Calculated properties

Crystal	Symmetry	System	Theory	Result
Al9NiMo2	P1	neutral Mo-on-Al antisite defect (Mo_Al) (site 5 of 5), 36-atom cell	DFT-LDA	DOS within ~0.4 eV of E_F 0.486 states/eV per atom
purple plague (Al2Au)	-	Mn substitutional on Al (Mn_Al), 1 in 16	MS-B86bl	DOS within ~0.4 eV of E_F 0.324 states/eV per atom; near-E_F spin polarization -2.42 %; net spin magnetic moment per cell 4.124 Bohr magnetons; maximum spin magnetic moment on a single atom 4.087 Bohr magnetons
Cu4PtLa	F-43m	neutral La vacancy (V_La), 24-atom cell	HSE06 hybrid DFT	DOS within ~0.4 eV of E_F 0.336 states/eV per atom
Zr2TaC2	C2/c	neutral Zr vacancy (site 2 of 2), 30-atom cell	DFT (PBEsol)	DOS within ~0.4 eV of E_F 0.450 states/eV per atom
Cd5S4Se	R-3m	neutral Se-on-Cd antisite (site 3 of 3), 30-atom cell	DFT (PBEsol)	DOS within ~0.4 eV of E_F 0.083 states/eV per atom
Ce4N2Se3	C2/c	-	r2SCAN meta-GGA	DOS within ~0.4 eV of E_F 0.731 states/eV per atom; near-E_F spin polarization 83.35 %; maximum spin magnetic moment on a single atom 0.914 Bohr magnetons
Ag4CuIn	P3m1	-	MS0	DOS within ~0.4 eV of E_F 0.276 states/eV per atom
Sc4As3S	Cmmm	neutral S vacancy (V_S), 32-atom cell	r2SCAN+SOC	DOS within ~0.4 eV of E_F 0.282 states/eV per atom
Ni2Pd3CoFe6	P4mm	Li substitutional on Pd (Li_Pd) (site 2 of 3), 16.7% Li	rev-vdW-DF2	DOS within ~0.4 eV of E_F 0.943 states/eV per atom; near-E_F spin polarization -47.01 %; net spin magnetic moment per cell 39.23 Bohr magnetons; maximum spin magnetic moment on a single atom 2.752 Bohr magnetons
Au2Pt7Sr3	C2/m	Cd substitutional on Au (Cd_Au), 1 in 6	r2SCAN+SOC	DOS within ~0.4 eV of E_F 0.502 states/eV per atom
Ti3Zr3GeSi2	P31m	-	rev-vdW-DF2	DOS within ~0.4 eV of E_F 0.811 states/eV per atom
ZrHfC2	P3m1	Ta substitutional on Zr (Ta_Zr) (site 2 of 3), 1 in 9	r2SCAN+rVV10	DOS within ~0.4 eV of E_F 0.137 states/eV per atom
InBa5Si2	I4/mcm	-	DFT (PBEsol)	DOS within ~0.4 eV of E_F 0.885 states/eV per atom
Al4La	Immm	Hf substitutional on La (Hf_La), 1 in 5	r2SCAN meta-GGA	DOS within ~0.4 eV of E_F 0.479 states/eV per atom
B2 NiAl	Pm-3m	-	PBEsol+SOC	DOS within ~0.4 eV of E_F 0.445 states/eV per atom
Sn3YLa4	I4/mcm	-	DFT (PBEsol)	DOS within ~0.4 eV of E_F 1.057 states/eV per atom